Computed values

| Crystal | Space group | Method | Result |
|---|---|---|---|
| Tl₂CS₃ (thallium(I) trithiocarbonate) | #15 | r²SCAN+rVV10 | rms displacement along one axis at 0 K (Tl) 0.049 Å; rms displacement along one axis at 0 K (C) 0.062 Å; rms displacement along one axis at 0 K (S) 0.064 Å |
| alunite (KAl₃(SO₄)₂(OH)₆) | - | r2SCAN meta-GGA | rms displacement along one axis at 0 K (K) 0.056 Å; rms displacement along one axis at 0 K (Al) 0.045 Å; rms displacement along one axis at 0 K (H) 0.131 Å; rms displacement along one axis at 0 K (S) 0.040 Å; rms displacement along one axis at 0 K (O) 0.057 Å |
| ZnNiTiO4 | Imma | r²SCAN+U | rms displacement along one axis at 0 K (Zn) 0.041 Å; rms displacement along one axis at 0 K (Ni) 0.039 Å; rms displacement along one axis at 0 K (Ti) 0.042 Å; rms displacement along one axis at 0 K (O) 0.052 Å |
| LaY₇O₁₂ | #15 | r2SCAN meta-GGA | rms displacement along one axis at 0 K (La) 0.033 Å; rms displacement along one axis at 0 K (Y) 0.034 Å; rms displacement along one axis at 0 K (O) 0.055 Å |
| Ca₂(BO₃)Cl | #14 | r2SCAN meta-GGA | rms displacement along one axis at 0 K (Ca) 0.048 Å; rms displacement along one axis at 0 K (B) 0.054 Å; rms displacement along one axis at 0 K (O) 0.059 Å; rms displacement along one axis at 0 K (Cl) 0.058 Å |
| CsKCa₂Sb₂ | #99 | r²SCAN+rVV10 | rms displacement along one axis at 0 K (Cs) 0.052 Å; rms displacement along one axis at 0 K (K) 0.083 Å; rms displacement along one axis at 0 K (Ca) 0.055 Å; rms displacement along one axis at 0 K (Sb) 0.044 Å |
| Cs₂Cd(SeO₃)₂ | #166 | r2SCAN meta-GGA | rms displacement along one axis at 0 K (Cs) 0.045 Å; rms displacement along one axis at 0 K (Cd) 0.040 Å; rms displacement along one axis at 0 K (Se) 0.042 Å; rms displacement along one axis at 0 K (O) 0.067 Å |
| CoMn₄O₈ | #12 | r²SCAN+U | rms displacement along one axis at 0 K (Co) 0.034 Å; rms displacement along one axis at 0 K (Mn) 0.039 Å; rms displacement along one axis at 0 K (O) 0.051 Å |